Simulation summary

Calculations on theta-CuGa2 with DFT (PBEsol) yield an E_f of -0.10 eV/atom. With DFT-LDA, we obtain for a two-dimensional structure of Bi1 In1 Mn1 Te4 (R3m) (1 monolayer) (remark: doubtful: it includes the strain energy of another functional's geometry) an E_f of -0.11 eV/atom. With r2SCAN meta-GGA, we obtain for Ni2GeSi (Pmc21) an E_f of -0.35 eV/atom. Calculations on Cu2 Hf1 In2 O8 Sn1 (Imm2) with MACE-MPA-0 (machine-learned potential) yield an E_f of -1.65 eV/atom. With MACE-MPA-0 (machine-learned potential), we obtain for Hf1 O4 S2 Sr2 Zr1 (I4/m) an E_f of -2.81 eV/atom. Calculations on ordered Ta0.5Nb0.5N (Imm2) with DFT (PBEsol) yield an E_f of -1.35 eV/atom. Calculations on Cs2PdHgCl6 (I4/mmm) with DFT (PBE) yield an E_f of -1.22 eV/atom. With SevenNet-0 (machine-learned potential), we obtain for Ge2 Hf1 O8 Ti1 (Pm) an E_f of -2.42 eV/atom. With DFT (PBE), we obtain for Ba3 O12 Sr1 Zr4 (Im-3m) an E_f of -3.27 eV/atom. With r²SCAN+rVV10+SOC, we obtain for Ge2 S3 Sb6 Sn1 Te9 (Cm) (remark: doubtful: it includes the strain energy of another functional's geometry) an E_f of -0.15 eV/atom. Calculations on Bi2 Te3 (R-3m) with DFT-LDA yield an E_f of -0.21 eV/atom. When Bi2 Te3 (R-3m) is measured, the formation enthalpy is -78.7 kJ/mol (hexagonal, 298 K). With PW91, we obtain for As2 Hf3 S3 (P-62m) (remark: doubtful: it includes the strain energy of another functional's geometry) an E_f of -1.16 eV/atom. Calculations on Sn2Si3C4Ge (R3m) with r2SCAN meta-GGA (remark: doubtful: it includes the strain energy of another functional's geometry) yield an E_f of 0.44 eV/atom. With PET-MAD-S 1.6 (machine-learned potential), we obtain for ordered Mg0.5Zn0.5Te (P3m1) an E_f of -0.82 eV/atom. With PET-MAD-S 1.6 (machine-learned potential), we obtain for a two-dimensional structure of Mo2 Re2 S7 Se1 an E_f of -0.66 eV/atom. With DFT (PBEsol), we obtain for Bi1 I1 Mn1 Se2 (C2/m) an E_f of -0.42 eV/atom. With DFT (PBE), we obtain for TiV3O8 (P2/m) an E_f of -2.50 eV/atom. With MACE-MPA-0 (machine-learned potential), we obtain for Co1 Ir1 Si2 (Pmn2_1) (remark: doubtful: it relaxed to a cell whose proportions differ from the given one's by over 8%) an E_f of -0.61 eV/atom. With PET-OMat-S (machine-learned potential), we obtain for Al5P2As3 (I-4m2) an E_f of -0.53 eV/atom. Calculations on F1 O7 Sb3 (Cmmm) with DFT (PBE) yield an E_f of -1.32 eV/atom. With vdW-DF-cx, we obtain for Pb4 Se5 Sn1 (I4/mmm) (remark: doubtful: it includes the strain energy of another functional's geometry) an E_f of -0.60 eV/atom. With r²SCAN+D3(BJ)-ATM, we obtain for Al6 Lu1 Th1 (P-6m2) an E_f of -0.41 eV/atom. With SCAN, we obtain for Ba2PCl (R-3m) (remark: doubtful: it includes the strain energy of another functional's geometry) an E_f of -1.96 eV/atom. Calculations on NdCo2Ge2 (I4/mmm) with PET-OMat-S (machine-learned potential) (remark: not the ground state) yield an E_f of -0.59 eV/atom.